RhCu4Al5 in C2/m, +1.5% biaxial strain in the (010) plane
functional: GGA-PBEsol
near-Fermi-level density of states (DOS, window half-width ≈ 0.2 eV): 0.284 states/eV per atom
E(ε) − E(0): 5.029 meV/atom
average of the two in-plane principal stresses (tension taken as positive): 3.846 GPa

magnesium cadmium chloride (MgCd₂Cl₆) in C2/m, with the lattice vectors of MgZn₂Cl₆
functional: HSE06
computed direct band gap: 5.518 eV

AlPbCu₂Co₂Ti₂ in P-4m2
functional: LDA
near-Fermi-level density of states (DOS, window half-width ≈ 0.2 eV): 0.617 states/eV per atom

intermetallic RuPt₂Ni₂Al₅ in P4mm
functional: WC
remark: doubtful: it includes the strain energy of another functional's geometry
formation energy from the elements: -0.8 eV atom⁻¹

Ni2V2O7 in C2/c
functional: HSE06
remark: not the ground state
computed electronic band gap: 3.3 eV

SnSi3O6 in R3, R3 order with 46% unlike pairs
functional: DD-r²SCANH
computed electronic band gap: 3.2 eV

intermetallic CrPt₆Al in P4/mmm
functional: PBEsol+DMFT
computed electronic band gap: 0.0 eV

TiPtGe2 in Pmc21, -1.5% uniaxial strain along [010]
functional: r²SCAN
near-Fermi-level density of states (DOS, window half-width ≈ 0.2 eV): 0.489 states/eV per atom